Computed values

Within HSE06-D3(BJ)//r2SCAN+rVV10 with a ωB97M-V cluster correction, the reaction N-H* + BCl3 → N-BCl2* + HCl (first ligand exchange) on (101) face of α-cristobalite (SiO2) bearing 4.9 NH2 per square nanometre (1.63 nm² surface cell) (remark: not checked against measurements; the surface is metastable, as it has a lower form) is found to have an adsorption energy before reaction (negative if bound) of -1.67 eV, a reaction energy (from the separated reactants to the separated products) of -0.69 eV, a reaction energy (from the separated reactants to the adsorbed products, before desorption) of -1.11 eV and a desorption energy of the gaseous product of 0.42 eV. The reaction AsH2C(CH3)3(g) → AsHC(CH3)3* + H* (dissociative adsorption; AsHC(CH3)3 goes to the Ge rest atom and H to the Ge adatom) at an adatom and the nearest rest atom (bare Ge and bare Ge) on clean Ge(111)-2×2 with adatoms (1.66 nm² cell) was studied in HSE06-D3(BJ)//r2SCAN+rVV10 (remark: not checked against measurements), where its adsorption energy before reaction (negative if bound) equals -0.84 eV and its reaction energy (from the separated reactants to the product) equals -1.51 eV.